According to r²SCAN, orthorhombic Ga2 O6 Si1 Zn1 (No. 57) has a magnetic moment per atom of 0.00 μB per atom.

According to r²SCAN, corundum-type indium(III) oxide (No. 167) has a ρ of 7.23 g/cm^3, an energy above the convex hull of competing phases of 21 meV/atom and a cohesive energy of 4.49 eV atom⁻¹. In experiments on it, the density is 7.31 g/cm³ (rhombohedral). In experiments on In2O3 (Ia-3), the cohesive energy is 4.46 eV per atom (heats of formation).

According to r²SCAN, monoclinic B2 Ga1 Pt2 (No. 4) has a ρ of 12.98 g/cm^3, an energy above the convex hull of competing phases of 99 meV/atom, a cohesive energy of 5.59 eV atom⁻¹ and a Fermi-level density of states of 0.19 per eV per atom.

At the r²SCAN level, monoclinic Ca1 Ge2 Mg1 (No. 12) shows a ρ of 3.54 g/cm^3, an energy above the convex hull of competing phases of 156 meV/atom, a cohesive energy of 3.27 eV atom⁻¹ and a Fermi-level density of states of 0.15 per eV per atom.